Simulation summary

According to vdW-DF, Nb2CoIr (space group Pmn21) (remark: doubtful: it includes the strain energy of another functional's geometry) has a formation energy referenced to the Pnma phases of NbCo and NbIr of 7.250 meV per atom.